First-principles data

PET-OMat-S (machine-learned potential) run on CsSnClI2 (P4/mmm) finished: mean atomic volume = 44.9 Å^3/atom
LDA run on monoclinic ordered Hf0.5Zr0.5SeTe (#6) finished: mean atomic volume = 25.5 Å^3/atom
PBEsol run on tetragonal NbZrCN (#99), 4/4 superlattice finished: mean atomic volume = 11.5 Å^3/atom
PET-OMat-S (machine-learned potential) run on trigonal Co2PdPtNi2 intermetallic (#156), 1/1 superlattice finished: mean atomic volume = 12.7 Å^3/atom